{"compound": "GaPSe₂S₂", "space_group": "#14", "method": "r²SCAN+rVV10", "theoretical density [g/cm³]": 3.62, "E_compound − E_competing phases [meV atom⁻¹]": 9, "cohesive energy E_c [eV/atom]": 3.45}
{"compound": "ReAl", "space_group": "P4/nmm", "method": "r²SCAN", "bulk elastic modulus [GPa]": 238}
{"compound": "Ba₃NbO₆ (011)", "space_group": "#1", "method": "r²SCAN", "γ_surf [J m-2]": 0.55}
{"compound": "Zr₂GeN", "space_group": "#194", "method": "r²SCAN", "bulk elastic modulus [GPa]": 166}
{"compound": "Rh₃Te₂", "space_group": "#63", "method": "r²SCAN", "computed band-gap energy [eV]": 0.00}
{"compound": "Ca₂Pd₄Ga₃ (150)", "space_group": "#64", "method": "r²SCAN", "work function φ [eV]": 3.60}
{"compound": "ordered ZrGe₀.₁₂₅Si₀.₈₇₅O₄", "space_group": "#82", "method": "PBE0", "theoretical density [g/cm³]": 5.31, "E_compound − E_competing phases [meV atom⁻¹]": 70}
{"compound": "Al₂SiSe (102)", "space_group": "#122", "method": "r²SCAN", "γ_surf [J m-2]": 0.83}
{"compound": "BaCdSbF", "space_group": "#129", "method": "HSE06+D3", "formation energy from the elements [eV/atom]": -1.99}
{"compound": "ordered CuIn₀.₅Al₀.₅Se₀.₅S₁.₅", "space_group": "#1", "method": "HSE06 with spin-orbit coupling where it matters, at 300 K", "m*_DOS,h (HSE06) [m0]": 1.52}
{"compound": "ZrTaN (001)", "space_group": "#129", "method": "r²SCAN", "r²SCAN adsorption energy of H [eV]": 0.20, "r2SCAN E_ad(OH) [eV]": -0.931, "r²SCAN adsorption energy difference ΔE_H − ΔE_OH [eV]": 1.13}
{"compound": "Cd₃BeTe₄", "space_group": "#215", "method": "G₀W₀@r²SCAN, before the exciton", "computed fundamental gap from G0W0 without electron–hole interaction [eV]": 2.38}
{"compound": "Li2Ba4Cd3P6", "space_group": "Cmcm", "method": "HSE", "computed direct band gap [eV]": 1.13, "computed band gap with SOC [eV]": 1.09}
{"compound": "ErAgS₂", "space_group": "#109", "method": "r²SCAN+rVV10", "formation energy from the elements [eV/atom]": -1.56}
{"compound": "LuPt2B", "space_group": "P6222", "system": "(10-11) surface", "method": "r²SCAN", "γ_surf [J m-2]": 1.94}
{"compound": "Ca₁₁Al₁₄O₃₂", "space_group": "#5", "method": "G₀W₀@r²SCAN", "computed difference between the direct and fundamental G0W0 band gaps without excitonic effects [eV]": 0.00}